Calculated properties

Task: estimate the DD-PBE0 result for interstitial molecular O₂ in amorphous InGaZnO₄ quenched at 3 K/ps (mean over sites beside voids) (remark: a learned potential made the glass; not checked against measurements, and a related check on crystals missed).
Answer: transition level below conduction band (0/-2) 0.94 eV, transition level below conduction band (0/-1) 1.05 eV and transition level below conduction band (-1/-2) 0.83 eV